Simulation summary

With r²SCAN with HSE06 band edges, we obtain for Si on O's site in HfZrO4 (P21) (an ordered alloy, on the 2a site with 2 Zr + 1 Hf + 1 O neighbours at a mean 2.21 Å) (remark: the host's gap may be too narrow) a charge-state transition level (0/-2) referenced to the VBM of 4.52 eV and a charge-state transition level (0/-2) under the CBM of 1.19 eV. Calculations on a chromium dopant on an aluminum site in cubic aluminum phosphide with DD-RSH-CAM (remark: less sure for a partly filled d or f shell; this method missed its lab check) yield a charge-state transition level (+1/0) referenced to the VBM of 0.38 eV, a charge-state transition level (+1/0) under the CBM of 2.10 eV, a charge-state transition level (0/-1) referenced to the VBM of 1.24 eV and a charge-state transition level (0/-1) under the CBM of 1.25 eV. Calculations on a complex of a hafnium monovacancy and a hydrogen interstitial defect in o-hafnium oxide (Pca2_1) (lowest-energy configuration for each charge state) with hybrid DFT (HSE06) (remark: not checked against measurements) yield a charge-state transition level (-1/-3) referenced to the VBM of 1.72 eV, a pressure derivative of the (-1/-3) level position above the valence-band maximum of 8 meV/GPa and a pressure coefficient of the (-1/-3) transition level relative to the conduction band, as depth below the CBM of 0 meV/GPa. With r²SCAN+rVV10 with spin–orbit coupling, we obtain for an H atom at an interstitial site inside a suspended 1T-ZrS2 monolayer (remark: depends on the cell's size; the same atoms are lower as another defect; one charge is never the lowest in HSE06 (negative U); such values missed their lab check) a charge-state transition level (0/-1) referenced to the VBM of 0.68 eV, a charge-state transition level (0/-1) under the CBM of 0.81 eV and a vacuum-aligned ε(0/-1) of -6.08 eV. With DD-RSH-CAM, we obtain for an iridium dopant on an indium site in zinc blende indium arsenide (F-43m) (remark: spin-orbit coupling matters here, and is left out; a less sure level; less sure for a partly filled d or f shell; a charge may not be stable; this method missed its lab check) a charge-state transition level (+2/+1) referenced to the VBM of 0.09 eV and a charge-state transition level (+2/+1) under the CBM of 0.44 eV. With DD-r²SCAN, we obtain for a selenium dopant on an oxygen site in IGZO (P2/m) (cation-ordered structure, O site coordinated by 2 Ga + 2 Zn (mean distance 2.03 Å), total magnetic moment 0 μB for q = +2 and 1 μB for q = +1) (remark: one charge is never the lowest (negative U)) a charge-state transition level (+2/+1) referenced to the VBM of 1.81 eV and a charge-state transition level (+2/+1) under the CBM of 2.27 eV. With dielectric-dependent range-separated hybrid r²SCAN, we obtain for the adsorbed Au atom on suspended single-layer penta-PdS2 (remark: such values missed their lab check) a charge-state transition level (+1/0) referenced to the VBM of 0.86 eV, a charge-state transition level (+1/0) under the CBM of 1.89 eV, a vacuum-aligned ε(+1/0) of -5.67 eV, a charge-state transition level (0/-1) referenced to the VBM of 1.61 eV, a charge-state transition level (0/-1) under the CBM of 1.15 eV and a vacuum-aligned ε(0/-1) of -4.92 eV. Calculations on a cobalt interstitial defect in anatase (titanium dioxide) with hybrid DFT (HSE06) (remark: a lower state may be missing; less sure for a partly filled d or f shell; a charge may not be stable; an unsure finite-size correction; the host's gap is unsure; this method missed its lab check) yield a charge-state transition level (+5/+4) referenced to the VBM of 0.17 eV and a charge-state transition level (+5/+4) under the CBM of 3.51 eV. Calculations on a tungsten dopant on an aluminum site in Al3N4Y (Cm) (ordered compound, not a random alloy, Wyckoff site 2a, 4 × N at d_avg = 1.96 Å) with DD-RSH-CAM (remark: not converged with the cell's size; spin-orbit coupling matters here, and is left out; less sure for a partly filled d or f shell) yield a charge-state transition level (0/-1) referenced to the VBM of 3.70 eV and a charge-state transition level (0/-1) under the CBM of 0.57 eV. With hybrid DFT (HSE06), we obtain for Cl on P's site in free-standing monolayer phosphorene (remark: such values missed their lab check) a charge-state transition level (0/-1) referenced to the VBM of 1.82 eV, a charge-state transition level (0/-1) under the CBM of -0.23 eV and a vacuum-aligned ε(0/-1) of -3.64 eV. Calculations on a magnesium dopant on an aluminum site in rhombohedral perovskite lanthanum aluminate (lowest-energy configuration for each charge state) with HSEsol (remark: not checked against measurements) yield a charge-state transition level (+1/0) referenced to the VBM of 0.18 eV. Calculations on an Ti atom at an interstitial site inside a suspended 1T-PtSe2 monolayer with hybrid DFT (HSE06) (remark: such values missed their lab check) yield a charge-state transition level (+2/+1) referenced to the VBM of -0.38 eV, a charge-state transition level (+2/+1) under the CBM of 2.36 eV, a vacuum-aligned ε(+2/+1) of -6.52 eV, a charge-state transition level (+1/0) referenced to the VBM of 0.40 eV, a charge-state transition level (+1/0) under the CBM of 1.58 eV and a vacuum-aligned ε(+1/0) of -5.73 eV. Calculations on an adatom of O on free-standing monolayer h-BN with r²SCAN+rVV10 (remark: the carrier is lower when delocalised; such values missed their lab check) yield a charge-state transition level (+1/0) referenced to the VBM of -1.81 eV and a vacuum-aligned ε(+1/0) of -7.85 eV. With DFT (r2SCAN), we obtain for a molybdenum dopant on a gallium site in beta-gallium oxide (lowest-energy configuration for each charge state) (remark: not checked against measurements) a charge-state transition level (+2/+1) referenced to the VBM of 1.41 eV, a pressure derivative of the (+2/+1) level position above the valence-band maximum of 4 meV/GPa and a pressure coefficient of the (+2/+1) transition level relative to the conduction band, as depth below the CBM of 41 meV/GPa. Calculations on a boron interstitial defect in 1T-hafnium disulfide (P-3m1) with DD-RSH-CAM + a hydrogenic model with r²SCAN's band mass (remark: a lower state may be missing; this method missed its lab check) yield a charge-state transition level (+2/+1) referenced to the VBM of 1.95 eV, a charge-state transition level (+2/+1) under the CBM of 0.10 eV, a charge-state transition level (+1/0) referenced to the VBM of 2.02 eV and a charge-state transition level (+1/0) under the CBM of 0.02 eV. With DD-RSH-CAM, we obtain for a copper interstitial defect in sphalerite zinc telluride (remark: a lower state may be missing; the guest may have taken a host atom's site; spin-orbit coupling matters here, and is left out; less sure for a partly filled d or f shell; this method missed its lab check) a charge-state transition level (+1/-1) referenced to the VBM of 2.20 eV and a charge-state transition level (+1/-1) under the CBM of 0.61 eV. Calculations on a complex of a chlorine dopant on a carbon site and a hydrogen interstitial defect in 4H-silicon carbide (lowest-energy configuration for each charge state) with DFT (r2SCAN) (remark: its two charges lie on unlike sites or axes; not checked against measurements) yield a charge-state transition level (+1/0) referenced to the VBM of 2.09 eV, a pressure derivative of the (+1/0) level position above the valence-band maximum of 3 meV/GPa and a pressure coefficient of the (+1/0) transition level relative to the conduction band, as depth below the CBM of -1 meV/GPa. Calculations on Ni_i in a-SiN:H ([H] = 20 at.%) (averaged over the lowest-energy site in each cell) with DFT (r2SCAN) (remark: not checked against measurements; the glass is a bond-switching model; the guest binds to a flaw of the glass in some cells) yield a charge-state transition level (+2/+1) referenced to the VBM of 0.75 eV and a charge-state transition level (0/-1) referenced to the VBM of 2.67 eV. With hybrid DFT (HSE06), we obtain for interstitial O in non-crystalline In-Zn oxide of metal ratio In:Zn = 1:5 (at a site where it rests at charge 0 as a peroxide ion, with O bonded to Zn at 1.99 Å, In at 2.21 Å, and O bonded to Zn at 2.03 Å, In at 2.20 Å, In at 2.47 Å) (remark: a learned potential made the glass; not checked against measurements, and a related check on crystals missed; one site in one model) a charge-state transition level (0/-2) referenced to the VBM of 1.40 eV. Calculations on a zinc interstitial defect in Al7N8Sc (Cm) (alloy with ordered site occupancies) with hybrid DFT (HSE06) (remark: a charge may not be stable; a lower state may be missing; not converged with the cell's size; the host's gap may be too narrow; this method missed its lab check) yield a charge-state transition level (-1/-2) referenced to the VBM of 5.18 eV and a charge-state transition level (-1/-2) under the CBM of 0.19 eV. With dielectric-dependent range-separated hybrid r²SCAN, we obtain for Fe_Se defect in a free-standing 2H-MoSe2 monolayer (remark: such values missed their lab check) a charge-state transition level (+1/0) referenced to the VBM of 0.91 eV, a charge-state transition level (+1/0) under the CBM of 1.52 eV, a vacuum-aligned ε(+1/0) of -5.07 eV, a charge-state transition level (0/-1) referenced to the VBM of 1.79 eV, a charge-state transition level (0/-1) under the CBM of 0.64 eV and a vacuum-aligned ε(0/-1) of -4.19 eV. Calculations on S on Si's site next to interstitial C in diamond cubic Si (Fd-3m) (net spin 1 μB at charge +1 and 0 μB at charge 0) with DFT (r2SCAN) (remark: the same atoms are lower as another defect; one charge would lose its carrier to a band; this method missed its lab check) yield a charge-state transition level (+1/0) referenced to the VBM of -0.02 eV and a charge-state transition level (+1/0) under the CBM of 0.79 eV. Calculations on a cobalt interstitial defect in polar orthorhombic zirconia with r²SCAN with HSE06 band edges (remark: a lower state may be missing; less sure for a partly filled d or f shell; the host's gap may be too narrow) yield a charge-state transition level (+3/+2) referenced to the VBM of 1.94 eV, a charge-state transition level (+3/+2) under the CBM of 3.56 eV, a charge-state transition level (+2/+1) referenced to the VBM of 2.59 eV, a charge-state transition level (+2/+1) under the CBM of 2.91 eV, a charge-state transition level (+1/0) referenced to the VBM of 3.81 eV and a charge-state transition level (+1/0) under the CBM of 1.69 eV. Calculations on an yttrium dopant on a silicon site in alpha-quartz silica (P3_221) (spin magnetic moments of 1 and 0 μB in charge states 0 and -1, respectively) with hybrid DFT (HSE06) (remark: it has rearranged away from the named sites) yield a charge-state transition level (0/-1) referenced to the VBM of 1.57 eV and a charge-state transition level (0/-1) under the CBM of 6.25 eV. Calculations on an extra Sr atom in hydrogenated amorphous silicon carbonitride (SiCN:H) with 39% H (mean over cells' lowest sites) with HSE06 on r²SCAN geometries (remark: not checked against measurements; the glass is a bond-switching model; a charge between them is left out, as it didn't stay on the guest) yield a charge-state transition level (+2/0) referenced to the VBM of 2.11 eV. With hybrid DFT (HSE06), we obtain for substitutional cobalt in cubic diamond (carbon) (lowest-energy configuration for each charge state) a charge-state transition level (+1/0) referenced to the VBM of 1.88 eV, a pressure derivative of the (+1/0) level position above the valence-band maximum of 3 meV/GPa and a pressure coefficient of the (+1/0) transition level relative to the conduction band, as depth below the CBM of 2 meV/GPa. Calculations on an oxygen monovacancy in alpha-alumina (spin magnetic moments of 0 and 1 μB in charge states 0 and -1, respectively) with hybrid DFT (HSE06) (remark: one charge is never the lowest (negative U)) yield a charge-state transition level (0/-1) referenced to the VBM of 7.90 eV and a charge-state transition level (0/-1) under the CBM of 0.21 eV. With r²SCAN+rVV10, we obtain for H-adatom-decorated Fe_Mo in isolated 1L 2H-MoS2 (remark: such values missed their lab check) a charge-state transition level (0/-1) referenced to the VBM of 1.30 eV, a charge-state transition level (0/-1) under the CBM of 0.47 eV, a vacuum-aligned ε(0/-1) of -4.86 eV, a charge-state transition level (-1/-2) referenced to the VBM of 2.59 eV, a charge-state transition level (-1/-2) under the CBM of -0.82 eV and a vacuum-aligned ε(-1/-2) of -3.57 eV. With DFT (r2SCAN), we obtain for interstitial O in amorphous In-Ga-Zn oxide (In:Ga:Zn = 4:2:3) (at a site where it rests at charge 0 as a peroxide ion, with O bonded to Ga at 1.96 Å, In at 2.19 Å, and O bonded to In at 2.09 Å, Zn at 2.19 Å, In at 2.64 Å) (remark: a learned potential made the glass; not checked against measurements, and a related check on crystals missed; one site in one model; includes a lasting rearrangement of the glass) a charge-state transition level (0/-2) referenced to the VBM of 0.34 eV. With DD-r²SCAN, we obtain for a magnesium dopant on a silicon site in β-silicon nitride (P6_3/m) (spin magnetic moments of 2 and 1 μB in charge states 0 and -1, respectively) a charge-state transition level (0/-1) referenced to the VBM of 1.10 eV and a charge-state transition level (0/-1) under the CBM of 5.86 eV. With DD-r²SCAN, we obtain for a beryllium monovacancy in wurtzite beryllium oxide (P6_3mc) (lowest-energy configuration for each charge state) (remark: not checked against measurements) a charge-state transition level (-1/-2) referenced to the VBM of 3.63 eV, a pressure derivative of the (-1/-2) level position above the valence-band maximum of 10 meV/GPa and a pressure coefficient of the (-1/-2) transition level relative to the conduction band, as depth below the CBM of 40 meV/GPa. Calculations on a phosphorus dopant on a cadmium site in wurtzite cadmium selenide (P6_3mc) with DD-RSH-CAM (remark: spin-orbit coupling matters here, and is left out) yield a charge-state transition level (+3/+1) referenced to the VBM of 0.66 eV, a charge-state transition level (+3/+1) under the CBM of 1.44 eV, a charge-state transition level (+1/0) referenced to the VBM of 1.88 eV and a charge-state transition level (+1/0) under the CBM of 0.22 eV.